At the DFT-r2SCAN level, the NaCuIn4(112) surface [Cmcm] (remark: on (112), next to Cu, In and Na) shows a kinetic barrier to dissociation of surface-bound N2 with the r2SCAN meta-GGA of 3.35 eV, a r2SCAN E_act for surface dissociation of N2 (gas-phase initial state) of 3.21 eV, a dissociative chemisorption energy of N2 with fragments on neighbouring sites at the r²SCAN level of 2.49 eV and a DFT-r2SCAN transition-state energy for bond cleavage in N2 of 3.211 eV.

At the DFT-r2SCAN level, the Ta2GaC MAX phase(0001) surface (remark: on the Ta side of (0001), next to Ta) shows a kinetic barrier to dissociation of surface-bound N2 with the r2SCAN meta-GGA of 0.68 eV and a dissociative chemisorption energy of N2 with fragments on neighbouring sites at the r²SCAN level of -5.31 eV.

According to DFT-r2SCAN, the (100) surface of Ni3CuO [Pm-3m] (remark: on the NiCu side of (100), next to Cu and Ni) has a kinetic barrier to dissociation of surface-bound N2 with the r2SCAN meta-GGA of 2.31 eV, a r2SCAN E_act for surface dissociation of N2 (gas-phase initial state) of 1.13 eV, a dissociative chemisorption energy of N2 with fragments on neighbouring sites at the r²SCAN level of -0.24 eV and a DFT-r2SCAN transition-state energy for bond cleavage in N2 of 1.125 eV.

At the DFT-r2SCAN level, the La6Fe9Al4As(001) surface [I4/mcm] (remark: on the La side of (001), next to La) shows a kinetic barrier to dissociation of surface-bound N2 with the r2SCAN meta-GGA of 1.06 eV.

At the DFT-r2SCAN level, the (20-21) surface of Sc6In2O [P-3m1] (remark: on (20−21), next to Sc) shows a kinetic barrier to dissociation of surface-bound N2 with the r2SCAN meta-GGA of 0.75 eV and a dissociative chemisorption energy of N2 with fragments on neighbouring sites at the r²SCAN level of -7.58 eV.

According to DFT-r2SCAN, the (10-12) surface of CaIn2 [P63/mmc] (remark: on (10−12), next to Ca and In) has a kinetic barrier to dissociation of surface-bound N2 with the r2SCAN meta-GGA of 2.13 eV, a r2SCAN E_act for surface dissociation of N2 (gas-phase initial state) of 1.83 eV and a DFT-r2SCAN transition-state energy for bond cleavage in N2 of 1.830 eV.

At the DFT-r2SCAN level, the Ca2Zn15Al2(11-20) surface [R-3m] (remark: on the Ca2Zn3Al2 side of (11−20), next to Al, Ca and Zn) shows a kinetic barrier to dissociation of surface-bound N2 with the r2SCAN meta-GGA of 1.68 eV, a r2SCAN E_act for surface dissociation of N2 (gas-phase initial state) of 1.41 eV, a dissociative chemisorption energy of N2 with fragments on neighbouring sites at the r²SCAN level of -0.37 eV and a DFT-r2SCAN transition-state energy for bond cleavage in N2 of 1.404 eV.

At the DFT-r2SCAN level, the Ca3Ir(010) surface [Pnma] (remark: on (010), next to Ca and Ir) shows a kinetic barrier to dissociation of surface-bound N2 with the r2SCAN meta-GGA of 1.05 eV, a r2SCAN E_act for surface dissociation of N2 (gas-phase initial state) of 0.33 eV, a dissociative chemisorption energy of N2 with fragments on neighbouring sites at the r²SCAN level of -2.04 eV and a DFT-r2SCAN transition-state energy for bond cleavage in N2 of 0.326 eV.

At the DFT-r2SCAN level, the Mn3Al5(114) surface [I4/mmm] (remark: on (114), next to Al and Mn) shows a kinetic barrier to dissociation of surface-bound N2 with the r2SCAN meta-GGA of 1.59 eV, a r2SCAN E_act for surface dissociation of N2 (gas-phase initial state) of 1.25 eV, a dissociative chemisorption energy of N2 with fragments on neighbouring sites at the r²SCAN level of -0.69 eV and a DFT-r2SCAN transition-state energy for bond cleavage in N2 of 1.246 eV.

At the DFT-r2SCAN level, the (111) surface of Co7Pt [Fm-3m] (remark: on the Co side of (111), next to Co) shows a kinetic barrier to dissociation of surface-bound N2 with the r2SCAN meta-GGA of 1.81 eV, a r2SCAN E_act for surface dissociation of N2 (gas-phase initial state) of 1.32 eV, a dissociative chemisorption energy of N2 with fragments on neighbouring sites at the r²SCAN level of 0.99 eV and a DFT-r2SCAN transition-state energy for bond cleavage in N2 of 1.325 eV.

At the DFT-r2SCAN level, the (001) surface of Ca2ZnGa3 [Cm] (remark: on the second side of (001), next to Ca, Ga and Zn) shows a kinetic barrier to dissociation of surface-bound N2 with the r2SCAN meta-GGA of 1.69 eV, a r2SCAN E_act for surface dissociation of N2 (gas-phase initial state) of 1.41 eV, a dissociative chemisorption energy of N2 with fragments on neighbouring sites at the r²SCAN level of 0.11 eV and a DFT-r2SCAN transition-state energy for bond cleavage in N2 of 1.411 eV.

At the DFT-r2SCAN level, the Ca2Rh3Zn(0001) surface [R-3m] (remark: on (0001), nearest to Rh) shows a kinetic barrier to dissociation of surface-bound N2 with the r2SCAN meta-GGA of 1.41 eV, a r2SCAN E_act for surface dissociation of N2 (gas-phase initial state) of 0.06 eV and a DFT-r2SCAN transition-state energy for bond cleavage in N2 of 0.056 eV.

According to DFT-r2SCAN, the Ca3Pt4ZnAl6(010) surface [Immm] (remark: on the Ca3Zn side of (010), next to Al and Ca) has a kinetic barrier to dissociation of surface-bound N2 with the r2SCAN meta-GGA of 1.30 eV.

At the DFT-r2SCAN level, the CoRu7(0001) surface [P-6m2] (remark: on the CoRu3 side of (0001), next to Co and Ru) shows a kinetic barrier to dissociation of surface-bound N2 with the r2SCAN meta-GGA of 1.43 eV, a r2SCAN E_act for surface dissociation of N2 (gas-phase initial state) of 0.71 eV, a dissociative chemisorption energy of N2 with fragments on neighbouring sites at the r²SCAN level of -0.17 eV and a DFT-r2SCAN transition-state energy for bond cleavage in N2 of 0.714 eV.

According to DFT-r2SCAN, the (0001) surface of CaY3Ir8 [R3m] (remark: on the Ca side of (0001), next to Ca and Ir) has a kinetic barrier to dissociation of surface-bound N2 with the r2SCAN meta-GGA of 1.01 eV, a r2SCAN E_act for surface dissociation of N2 (gas-phase initial state) of 0.58 eV, a dissociative chemisorption energy of N2 with fragments on neighbouring sites at the r²SCAN level of 0.52 eV and a DFT-r2SCAN transition-state energy for bond cleavage in N2 of 0.583 eV.

At the DFT-r2SCAN level, the Hf3O(11-23) surface [R-3c] (remark: on (11−23), next to Hf) shows a kinetic barrier to dissociation of surface-bound N2 with the r2SCAN meta-GGA of 0.34 eV, a dissociative chemisorption energy of N2 with fragments on neighbouring sites at the r²SCAN level of -7.92 eV and a DFT-r2SCAN transition-state energy for bond cleavage in N2 of -3.613 eV.

According to DFT-r2SCAN, the (211) surface of Ti6PdGe [Pm-3] (remark: on (211), next to Ti) has a kinetic barrier to dissociation of surface-bound N2 with the r2SCAN meta-GGA of 0.83 eV and a dissociative chemisorption energy of N2 with fragments on neighbouring sites at the r²SCAN level of -6.21 eV.

According to DFT-r2SCAN, the Mn5Al(010) surface [Cmmm] (remark: on the Mn side of (010), next to Mn) has a kinetic barrier to dissociation of surface-bound N2 with the r2SCAN meta-GGA of 1.30 eV, a dissociative chemisorption energy of N2 with fragments on neighbouring sites at the r²SCAN level of -3.45 eV and a DFT-r2SCAN transition-state energy for bond cleavage in N2 of -0.172 eV.

According to DFT-r2SCAN, the (0001) surface of Th2Zn17 [R-3m] (remark: on the ThZn3 side of (0001), next to Th and Zn) has a kinetic barrier to dissociation of surface-bound N2 with the r2SCAN meta-GGA of 0.56 eV and a dissociative chemisorption energy of N2 with fragments on neighbouring sites at the r²SCAN level of -2.03 eV.

According to DFT-r2SCAN, the Ca2Pd3Ge(10-11) surface [R-3m] (remark: on (10−11), nearest to Ge and Pd) has a kinetic barrier to dissociation of surface-bound N2 with the r2SCAN meta-GGA of 3.15 eV, a r2SCAN E_act for surface dissociation of N2 (gas-phase initial state) of 2.34 eV, a dissociative chemisorption energy of N2 with fragments on neighbouring sites at the r²SCAN level of 1.48 eV and a DFT-r2SCAN transition-state energy for bond cleavage in N2 of 2.340 eV.

According to DFT-r2SCAN, the Hf3CuO(010) surface [Cmcm] (remark: on (010), next to Cu and Hf) has a kinetic barrier to dissociation of surface-bound N2 with the r2SCAN meta-GGA of 0.09 eV and a DFT-r2SCAN transition-state energy for bond cleavage in N2 of -3.288 eV.

According to DFT-r2SCAN, the (01-11) surface of W2Ga [P-3m1] (remark: on (01−11), next to Ga and W) has a kinetic barrier to dissociation of surface-bound N2 with the r2SCAN meta-GGA of 0.87 eV, a dissociative chemisorption energy of N2 with fragments on neighbouring sites at the r²SCAN level of -1.98 eV and a DFT-r2SCAN transition-state energy for bond cleavage in N2 of -0.085 eV.

At the DFT-r2SCAN level, the Ca2RuZn3(10-11) surface [R-3m] (remark: on (10−11), nearest to Ru and Zn) shows a kinetic barrier to dissociation of surface-bound N2 with the r2SCAN meta-GGA of 2.02 eV, a r2SCAN E_act for surface dissociation of N2 (gas-phase initial state) of 0.99 eV and a DFT-r2SCAN transition-state energy for bond cleavage in N2 of 0.988 eV.

According to DFT-r2SCAN, the (110) surface of B2 YIr [Pm-3m] (remark: on (110), next to Ir and Y) has a kinetic barrier to dissociation of surface-bound N2 with the r2SCAN meta-GGA of 0.76 eV, a r2SCAN E_act for surface dissociation of N2 (gas-phase initial state) of 0.20 eV, a dissociative chemisorption energy of N2 with fragments on neighbouring sites at the r²SCAN level of -0.71 eV and a DFT-r2SCAN transition-state energy for bond cleavage in N2 of 0.203 eV.